Computed values

Sc4GaN5 in R-3m was studied in PBE0, where its theoretical VBM–CBM gap equals 2.04 eV.
the chromium molybdenum oxide Cr2MoO9 in #65 was studied in PW91, where its volume equals 13.6 Å³ per atom.